Relaxed structures from a DFT study of the reaction WCl5 → WCl4* + Cl* (dissociative adsorption) on bare Ag(111)

They can include metastable forms and reference structures, such as a clean host or a free molecule. Learned potentials proposed many of the starting structures, and made any amorphous part.

A slab (Ag64Cl5W, net moment 2.5 μB), relaxed in r2SCAN+rVV10 with the first 32 atoms held:
70
Lattice="11.5303 0 0 -5.7651 9.9855 0 0 0 25" pbc="T T F"
Ag 0 1.664 6
Ag 2.883 1.664 6
Ag 5.765 1.664 6
Ag 8.648 1.664 6
Ag -1.441 4.161 6
Ag 1.441 4.161 6
Ag 4.324 4.161 6
Ag 7.206 4.161 6
Ag -2.883 6.657 6
Ag 0 6.657 6
Ag 2.883 6.657 6
Ag 5.765 6.657 6
Ag -4.324 9.153 6
Ag -1.441 9.153 6
Ag 1.441 9.153 6
Ag 4.324 9.153 6
Ag 1.441 0.832 8.354
Ag 4.324 0.832 8.354
Ag 7.206 0.832 8.354
Ag 10.089 0.832 8.354
Ag 0 3.329 8.354
Ag 2.883 3.329 8.354
Ag 5.765 3.329 8.354
Ag 8.648 3.329 8.354
Ag -1.441 5.825 8.354
Ag 1.441 5.825 8.354
Ag 4.324 5.825 8.354
Ag 7.206 5.825 8.354
Ag -2.883 8.321 8.354
Ag 0 8.321 8.354
Ag 2.883 8.321 8.354
Ag 5.765 8.321 8.354
Ag 2.876 0.002 10.672
Ag 11.519 0.001 10.703
Ag 1.439 2.507 10.699
Ag 4.317 2.508 10.699
Ag 7.202 2.499 10.686
Ag 10.082 2.497 10.69
Ag 0.008 5.003 10.724
Ag 2.873 4.987 10.688
Ag 5.751 4.996 10.717
Ag 8.64 4.994 10.69
Ag -1.438 7.49 10.699
Ag 1.428 7.493 10.687
Ag 4.335 7.502 10.698
Ag 7.197 7.487 10.702
Ag 0.001 9.983 10.699
Ag 2.875 9.98 10.718
Ag 2.901 6.676 12.937
Ag 2.872 1.642 13.023
Ag -0.007 1.675 13.027
Ag 5.761 1.669 13.032
Ag 8.639 1.688 13.037
Ag -1.456 4.159 13.047
Ag 7.217 4.151 13.035
Ag -2.883 6.656 13.026
Ag -4.311 9.167 13.029
Ag -1.471 9.164 13.023
Ag 1.409 4.146 13.066
Ag 4.338 4.123 13.054
Ag -0.036 6.646 13.063
Ag 5.774 6.66 13.055
Ag 1.41 9.197 13.052
Ag 4.328 9.17 13.059
Cl 2.994 4.666 15.332
Cl 1.235 7.734 15.323
Cl 5.885 6.446 15.679
W 3.605 7.054 15.695
Cl 4.23 9.332 15.682
Cl 3.021 6.733 17.868

A slab (Ag64Cl5W, net moment 2.5 μB), relaxed in r2SCAN+rVV10 with the first 32 atoms held:
70
Lattice="11.5303 0 0 -5.7651 9.9855 0 0 0 25" pbc="T T F"
Ag 0 1.664 6
Ag 2.883 1.664 6
Ag 5.765 1.664 6
Ag 8.648 1.664 6
Ag -1.441 4.161 6
Ag 1.441 4.161 6
Ag 4.324 4.161 6
Ag 7.206 4.161 6
Ag -2.883 6.657 6
Ag 0 6.657 6
Ag 2.883 6.657 6
Ag 5.765 6.657 6
Ag -4.324 9.153 6
Ag -1.441 9.153 6
Ag 1.441 9.153 6
Ag 4.324 9.153 6
Ag 1.441 0.832 8.354
Ag 4.324 0.832 8.354
Ag 7.206 0.832 8.354
Ag 10.089 0.832 8.354
Ag 0 3.329 8.354
Ag 2.883 3.329 8.354
Ag 5.765 3.329 8.354
Ag 8.648 3.329 8.354
Ag -1.441 5.825 8.354
Ag 1.441 5.825 8.354
Ag 4.324 5.825 8.354
Ag 7.206 5.825 8.354
Ag -2.883 8.321 8.354
Ag 0 8.321 8.354
Ag 2.883 8.321 8.354
Ag 5.765 8.321 8.354
Ag 5.753 0.008 10.694
Ag 8.654 0.012 10.687
Ag 11.524 0.002 10.7
Ag 1.438 2.498 10.678
Ag 4.327 2.495 10.704
Ag 7.2 2.494 10.707
Ag 10.075 2.492 10.708
Ag -0.003 5.005 10.706
Ag 2.877 5 10.703
Ag 5.754 4.997 10.689
Ag 8.645 4.994 10.686
Ag -1.441 7.496 10.707
Ag 1.435 7.475 10.687
Ag 4.313 7.496 10.716
Ag 7.197 7.495 10.688
Ag -2.879 9.984 10.702
Ag 1.462 9.143 12.929
Ag 0.013 1.683 13.034
Ag 2.865 1.673 13.043
Ag 1.434 4.143 13.034
Ag -1.452 4.164 13.037
Ag 4.322 4.162 13.03
Ag 7.197 4.188 13.023
Ag -2.909 6.653 13.025
Ag 5.777 6.651 13.034
Ag -4.326 9.153 13.029
Ag 4.331 9.162 13.049
Ag 5.726 1.684 13.063
Ag 8.666 1.702 13.056
Ag -0.024 6.613 13.054
Ag 2.881 6.644 13.059
Ag -1.48 9.176 13.057
Cl 7.278 1.241 15.342
Cl -0.194 8.125 15.308
Cl 2.831 6.58 15.688
W 2.164 8.85 15.686
Cl 4.431 9.499 15.667
Cl 1.566 9.131 17.862

A slab (Ag64Cl5W, net moment 2.5 μB), relaxed in r2SCAN+rVV10 with the first 32 atoms held:
70
Lattice="11.5303 0 0 -5.7651 9.9855 0 0 0 25" pbc="T T F"
Ag 0 1.664 6
Ag 2.883 1.664 6
Ag 5.765 1.664 6
Ag 8.648 1.664 6
Ag -1.441 4.161 6
Ag 1.441 4.161 6
Ag 4.324 4.161 6
Ag 7.206 4.161 6
Ag -2.883 6.657 6
Ag 0 6.657 6
Ag 2.883 6.657 6
Ag 5.765 6.657 6
Ag -4.324 9.153 6
Ag -1.441 9.153 6
Ag 1.441 9.153 6
Ag 4.324 9.153 6
Ag 1.441 0.832 8.354
Ag 4.324 0.832 8.354
Ag 7.206 0.832 8.354
Ag 10.089 0.832 8.354
Ag 0 3.328 8.354
Ag 2.883 3.328 8.354
Ag 5.765 3.328 8.354
Ag 8.648 3.328 8.354
Ag -1.441 5.825 8.354
Ag 1.441 5.825 8.354
Ag 4.324 5.825 8.354
Ag 7.206 5.825 8.354
Ag -2.883 8.321 8.354
Ag 0 8.321 8.354
Ag 2.883 8.321 8.354
Ag 5.765 8.321 8.354
Ag 2.875 0.002 10.676
Ag 11.517 0.001 10.708
Ag 1.438 2.507 10.703
Ag 4.316 2.507 10.703
Ag 7.2 2.499 10.69
Ag 10.08 2.497 10.694
Ag 0.009 5.002 10.728
Ag 2.873 4.987 10.691
Ag 5.751 4.997 10.721
Ag 8.64 4.995 10.694
Ag -1.439 7.49 10.703
Ag 1.428 7.492 10.691
Ag 4.335 7.501 10.702
Ag 7.197 7.486 10.707
Ag 0.001 9.982 10.703
Ag 2.874 9.978 10.722
Ag 2.902 6.675 12.945
Ag 2.872 1.642 13.029
Ag -0.007 1.674 13.033
Ag 5.761 1.668 13.039
Ag 8.639 1.686 13.043
Ag 7.218 4.15 13.041
Ag -2.882 6.655 13.033
Ag -4.311 9.166 13.036
Ag -1.472 9.163 13.029
Ag 1.41 4.146 13.073
Ag 4.34 4.123 13.06
Ag -1.454 4.158 13.052
Ag -0.035 6.646 13.07
Ag 5.775 6.661 13.065
Ag 1.409 9.195 13.058
Ag 4.327 9.167 13.066
Cl 2.993 4.68 15.342
Cl 1.228 7.741 15.335
Cl 5.876 6.462 15.694
W 3.594 7.065 15.709
Cl 4.215 9.344 15.694
Cl 3.014 6.74 17.881

A slab (Ag64Cl5W, net moment 2.3 μB), relaxed in r2SCAN+rVV10 with the first 32 atoms held:
70
Lattice="11.5303 0 0 -5.7651 9.9855 0 0 0 25" pbc="T T F"
Ag 0 1.664 6
Ag 2.883 1.664 6
Ag 5.765 1.664 6
Ag 8.648 1.664 6
Ag -1.441 4.161 6
Ag 1.441 4.161 6
Ag 4.324 4.161 6
Ag 7.206 4.161 6
Ag -2.883 6.657 6
Ag 0 6.657 6
Ag 2.883 6.657 6
Ag 5.765 6.657 6
Ag -4.324 9.153 6
Ag -1.441 9.153 6
Ag 1.441 9.153 6
Ag 4.324 9.153 6
Ag 1.441 0.832 8.354
Ag 4.324 0.832 8.354
Ag 7.206 0.832 8.354
Ag 10.089 0.832 8.354
Ag 0 3.329 8.354
Ag 2.883 3.329 8.354
Ag 5.765 3.329 8.354
Ag 8.648 3.329 8.354
Ag -1.441 5.825 8.354
Ag 1.441 5.825 8.354
Ag 4.324 5.825 8.354
Ag 7.206 5.825 8.354
Ag -2.883 8.321 8.354
Ag 0 8.321 8.354
Ag 2.883 8.321 8.354
Ag 5.765 8.321 8.354
Ag 0.001 0.008 10.679
Ag 2.894 0.005 10.699
Ag 1.44 2.509 10.713
Ag 4.323 2.516 10.709
Ag 7.202 2.493 10.684
Ag 10.082 2.503 10.705
Ag -2.88 5 10.7
Ag -0.003 4.974 10.671
Ag 2.871 4.998 10.737
Ag 5.753 4.999 10.705
Ag -1.468 7.506 10.654
Ag 1.476 7.492 10.678
Ag 4.323 7.486 10.709
Ag 7.199 7.481 10.726
Ag -0.003 9.963 10.721
Ag 2.869 9.982 10.707
Ag -0.014 6.671 12.852
Ag -0.009 1.665 13.047
Ag 2.866 1.661 13.034
Ag 5.772 1.65 13.029
Ag 8.642 1.666 13.046
Ag 7.202 4.131 13.003
Ag -2.877 6.66 13.048
Ag 5.829 6.706 13.05
Ag -4.332 9.188 13.027
Ag 4.336 9.191 13.017
Ag -1.457 4.136 13.061
Ag 4.318 4.082 13.068
Ag 1.409 4.152 13.094
Ag 2.854 6.688 13.071
Ag -1.454 9.163 13.077
Ag 1.454 9.172 13.097
Cl 4.446 5.792 15.023
W -0.352 6.886 15.494
Cl -2.356 5.594 15.57
Cl 1.565 8.216 15.726
Cl -1.688 8.815 15.743
Cl 0.88 4.911 15.76

A slab (Ag64Cl5W, net moment 2.3 μB), relaxed in r2SCAN+rVV10 with the first 32 atoms held:
70
Lattice="11.5303 0 0 -5.7651 9.9855 0 0 0 25" pbc="T T F"
Ag 0 1.664 6
Ag 2.883 1.664 6
Ag 5.765 1.664 6
Ag 8.648 1.664 6
Ag -1.441 4.161 6
Ag 1.441 4.161 6
Ag 4.324 4.161 6
Ag 7.206 4.161 6
Ag -2.883 6.657 6
Ag 0 6.657 6
Ag 2.883 6.657 6
Ag 5.765 6.657 6
Ag -4.324 9.153 6
Ag -1.441 9.153 6
Ag 1.441 9.153 6
Ag 4.324 9.153 6
Ag 1.441 0.832 8.354
Ag 4.324 0.832 8.354
Ag 7.206 0.832 8.354
Ag 10.089 0.832 8.354
Ag 0 3.329 8.354
Ag 2.883 3.329 8.354
Ag 5.765 3.329 8.354
Ag 8.648 3.329 8.354
Ag -1.441 5.825 8.354
Ag 1.441 5.825 8.354
Ag 4.324 5.825 8.354
Ag 7.206 5.825 8.354
Ag -2.883 8.321 8.354
Ag 0 8.321 8.354
Ag 2.883 8.321 8.354
Ag 5.765 8.321 8.354
Ag 2.882 0.003 10.694
Ag 1.443 2.51 10.707
Ag 4.322 2.497 10.681
Ag 7.202 2.494 10.68
Ag 10.078 2.511 10.711
Ag -2.872 5.002 10.717
Ag -0.002 4.963 10.67
Ag 2.875 5.009 10.728
Ag 5.761 5.004 10.698
Ag -1.459 7.504 10.653
Ag 1.47 7.499 10.685
Ag 4.323 7.492 10.716
Ag 7.199 7.488 10.715
Ag 0 9.97 10.72
Ag 2.877 9.974 10.728
Ag 5.746 9.983 10.694
Ag -0.01 6.65 12.855
Ag 0.004 1.679 13.029
Ag 2.882 1.669 13.04
Ag 5.758 1.667 13.04
Ag 8.628 1.672 13.031
Ag 4.334 4.125 13.025
Ag 7.201 4.134 13.024
Ag 5.819 6.609 13.043
Ag -2.881 6.663 13.047
Ag -4.329 9.19 13.011
Ag -1.447 4.149 13.084
Ag 1.451 4.147 13.09
Ag 2.866 6.643 13.078
Ag -1.462 9.176 13.059
Ag 1.413 9.164 13.103
Ag 4.318 9.222 13.067
Cl 4.472 7.53 15.043
W -0.321 6.482 15.504
Cl -2.305 7.797 15.577
Cl -1.691 4.57 15.735
Cl 1.57 5.128 15.747
Cl 0.937 8.444 15.756

A slab (Ag64Cl5W, net moment 2.7 μB), relaxed in r2SCAN+rVV10 with the first 32 atoms held:
70
Lattice="11.5303 0 0 -5.7651 9.9855 0 0 0 25" pbc="T T F"
Ag 0 1.664 6
Ag 2.883 1.664 6
Ag 5.765 1.664 6
Ag 8.648 1.664 6
Ag -1.441 4.161 6
Ag 1.441 4.161 6
Ag 4.324 4.161 6
Ag 7.206 4.161 6
Ag -2.883 6.657 6
Ag 0 6.657 6
Ag 2.883 6.657 6
Ag 5.765 6.657 6
Ag -4.324 9.153 6
Ag -1.441 9.153 6
Ag 1.441 9.153 6
Ag 4.324 9.153 6
Ag 1.441 0.832 8.354
Ag 4.324 0.832 8.354
Ag 7.206 0.832 8.354
Ag 10.089 0.832 8.354
Ag 0 3.329 8.354
Ag 2.883 3.329 8.354
Ag 5.765 3.329 8.354
Ag 8.648 3.329 8.354
Ag -1.441 5.825 8.354
Ag 1.441 5.825 8.354
Ag 4.324 5.825 8.354
Ag 7.206 5.825 8.354
Ag -2.883 8.321 8.354
Ag 0 8.321 8.354
Ag 2.883 8.321 8.354
Ag 5.765 8.321 8.354
Ag 2.883 0.014 10.721
Ag 5.738 0.01 10.656
Ag 8.685 0.025 10.656
Ag 1.444 2.501 10.694
Ag 4.317 2.498 10.726
Ag 7.202 2.487 10.719
Ag 10.075 2.502 10.711
Ag 0.011 4.99 10.721
Ag 2.878 4.989 10.725
Ag 5.745 4.983 10.706
Ag 8.641 4.998 10.679
Ag -1.433 7.496 10.719
Ag 1.435 7.464 10.658
Ag 4.309 7.495 10.722
Ag 7.205 7.485 10.68
Ag 5.761 9.975 10.712
Ag 1.466 9.171 12.813
Ag -0.018 1.658 13.012
Ag -1.467 4.172 13.031
Ag 7.217 4.18 13.031
Ag -2.89 6.656 13.042
Ag 5.784 6.662 13.032
Ag -4.329 9.13 13.032
Ag 2.857 1.599 13.061
Ag 5.764 1.662 13.053
Ag 8.648 1.677 13.089
Ag 1.369 4.176 13.061
Ag 4.385 4.197 13.072
Ag -0.023 6.663 13.075
Ag 2.881 6.659 13.054
Ag -1.45 9.135 13.072
Ag 4.333 9.151 13.092
Cl 2.874 3.329 15.026
W 1.903 9.459 15.444
Cl 5.355 0.071 15.538
Cl 1.317 7.139 15.522
Cl 8.232 1.747 15.746
Cl 4.166 8.863 15.761

A slab (Ag64Cl5W, net moment 2.5 μB), relaxed in r2SCAN+rVV10 with the first 32 atoms held:
70
Lattice="11.5303 0 0 -5.7651 9.9855 0 0 0 25" pbc="T T F"
Ag 0 1.664 6
Ag 2.883 1.664 6
Ag 5.765 1.664 6
Ag 8.648 1.664 6
Ag -1.441 4.161 6
Ag 1.441 4.161 6
Ag 4.324 4.161 6
Ag 7.206 4.161 6
Ag -2.883 6.657 6
Ag 0 6.657 6
Ag 2.883 6.657 6
Ag 5.765 6.657 6
Ag -4.324 9.153 6
Ag -1.441 9.153 6
Ag 1.441 9.153 6
Ag 4.324 9.153 6
Ag 1.441 0.832 8.354
Ag 4.324 0.832 8.354
Ag 7.206 0.832 8.354
Ag 10.089 0.832 8.354
Ag 0 3.328 8.354
Ag 2.883 3.328 8.354
Ag 5.765 3.328 8.354
Ag 8.648 3.328 8.354
Ag -1.441 5.825 8.354
Ag 1.441 5.825 8.354
Ag 4.324 5.825 8.354
Ag 7.206 5.825 8.354
Ag -2.883 8.321 8.354
Ag 0 8.321 8.354
Ag 2.883 8.321 8.354
Ag 5.765 8.321 8.354
Ag 0.002 0.002 10.677
Ag 2.89 0.009 10.712
Ag 8.64 0.002 10.705
Ag 1.441 2.518 10.721
Ag 4.299 2.509 10.657
Ag 7.228 2.512 10.663
Ag 10.085 2.493 10.703
Ag 0 5.003 10.697
Ag 2.876 4.996 10.726
Ag 5.763 4.977 10.732
Ag 8.633 4.996 10.708
Ag -4.328 7.497 10.679
Ag -1.436 7.492 10.73
Ag 1.44 7.488 10.731
Ag 4.307 7.479 10.708
Ag -0.003 9.951 10.664
Ag 5.769 1.659 12.829
Ag -0.01 1.649 13.037
Ag -1.461 4.153 13.017
Ag -2.913 6.663 13.032
Ag 5.785 6.667 13.038
Ag -4.335 9.155 13.035
Ag 4.357 9.16 13.024
Ag 2.861 1.662 13.059
Ag 8.669 1.665 13.058
Ag 1.409 4.111 13.064
Ag 4.331 4.162 13.062
Ag 7.214 4.163 13.102
Ag -0.077 6.689 13.064
Ag 2.953 6.694 13.069
Ag -1.466 9.169 13.087
Ag 1.451 9.163 13.053
Cl 1.426 5.873 15.024
W 5.814 1.603 15.484
Cl 7.738 0.217 15.601
Cl 3.885 2.987 15.565
Cl 7.179 3.51 15.746
Cl -1.313 9.682 15.746
